Crystal & Space group & Theory & Remark & Result \\
\hline
wurtzite BiGa & P6₃mc & DFT (PBEsol) & - & B_0 42 GPa \\
Y2TaPO8 & Cm & DFT (PBEsol) & doubtful: it includes the strain energy of another functional's geometry & ΔH_f -2.98 eV/atom \\